DFT results

| Compound | System | Theory | Minimum Ti–Co separation [angstrom] | Minimum Ti–Si separation [angstrom] | Bader charge of the Ti solute [e] | Grain boundary expansion relative to the clean boundary, measured along the boundary normal [angstrom] |
|---|---|---|---|---|---|---|
| Ti substituted on the Si site at the CoSi2 (fluorite) Σ3 (112)[1-10] symmetric tilt boundary | GB solute coverage = 0.96 atoms nm⁻² | DFT-r2SCAN | 2.34 | 2.48 | 1.41 | 0.03 |